Simulation summary

compound	case	theory	remark	NQCC C_Q for ¹⁷O [MHz]	electric field gradient asymmetry parameter
non-crystalline InGaZnO₄	O atom (bonded to 2 In and 1 Zn at 1.91 to 2.10 Å), pristine, quenched model 1	r²SCAN	such values missed their lab check; a learned potential made the glass	5.50	0.47